Calculated properties

When tetragonal Cs$_{3}$CdCl$_{5}$ (cesium cadmium chloride) (space group #140) is calculated with r²SCAN+rVV10, the cesium phonon band centre is 56 cm-1, the cadmium phonon band centre is 107 cm-1 and the chlorine phonon band centre is 129 cm-1.
We ran r2SCAN meta-GGA on ilmenite-type CuVO$_{3}$ (space group #148) and found that its copper phonon band centre is 141 cm-1, its vanadium phonon band centre is 327 cm-1 and its oxygen phonon band centre is 432 cm-1.
We ran r2SCAN meta-GGA on rhombohedral BaAlF$_{6}$ (barium aluminum fluoride) (space group #166) and found that its mean vibrational frequency is 253 cm-1, its Debye temperature Θ$_{D}$ based on the mean phonon frequency ⟨ω⟩ is 485 K, its width of the widest forbidden frequency range between phonon bands is 125 cm-1, its phonon zero-point energy E$_{ZP}$ is 47.0 meV atom⁻¹ and its c$_{V}$(298 K) is 0.616 kJ/(kg K).
When tetragonal CaAg$_{2}$Ge$_{2}$ (calcium silver germanide) (space group #139) is calculated with r2SCAN meta-GGA, the calcium phonon band centre is 139 cm-1, the silver phonon band centre is 94 cm-1 and the germanium phonon band centre is 153 cm-1.